According to SevenNet-l3i5 (machine-learned potential), Sn_Zn (site 2 of 2) in ordered Cd0.2Hg0.4Zn0.4Te (P1, No. 1) (on 1 of 6 sublattice sites) has a substitution energy of 0.73 eV.

According to r2SCAN, PdNi2B (palladium nickel boride) (Cmcm, No. 63) has a formation energy of -0.20 eV per atom.

At the LDA level, ordered Rb0.75K1.25PdSSe (P1, No. 1) (remark: doubtful: it includes the strain energy of another functional's geometry) shows a formation energy of -1.02 eV per atom.

According to MGGAC, the (100) surface plane of ordered In0.8Al0.2P (I-4m2, No. 119) (6.1-Å-thick slab) has an ionization potential of 5.77 eV.